Simulation summary

In2SSeTe (Cm), sheet, 2 layers
functional: r2SCAN+D3(BJ)
remark: doubtful
E_vac − EF: 5.17 eV

Pd8PtSn2 (Immm, #71), (001) face, 11.8 Å film
functional: r2SCAN meta-GGA
E_vac − EF: 4.82 eV

SSbSc2 (R3m, #160), (11-20) face, 7.4 Å film
functional: mBEEF
E_vac − EF: 3.99 eV

AuCuPt4 (P4/mmm, #123), (101) face, 10.7 Å film
functional: r2SCAN+SOC
E_vac − EF: 5.18 eV

AsPd4 (P-42_1c, #114), (001) face, 11.3 Å film
functional: r2SCAN meta-GGA
E_vac − EF: 4.72 eV

IrIn2 (I4/mcm), (101) surface, 4.3 Å film
functional: r2SCAN+rVV10
E_vac − EF: 4.17 eV

Al2SeSi (I-42d, #122), (110) face, 6.0 Å film
functional: MS-PBEl
E_vac − EF: 4.96 eV

AlNb5 (Cmmm, #65), (010) face, 13.6 Å film
functional: DFT (PBEsol)
E_vac − EF: 4.81 eV

C3O2Zr6 (C2/m, #12), (110) face, 4.7 Å film
functional: DFT (PBEsol)
E_vac − EF: 3.32 eV

InMg2Ru (P6_3/mmc, #194), (0001) face, 8.3 Å film
functional: r2SCAN meta-GGA
remark: doubtful
E_vac − EF: 3.37 eV

Nb2Ru (P-3m1), (11-20) surface, 9.0 Å film
functional: DFT (PBEsol)
E_vac − EF: 4.51 eV

GaSi3Y3 (Imm2, #44), (100) face, 9.7 Å film
functional: HISS
E_vac − EF: 3.76 eV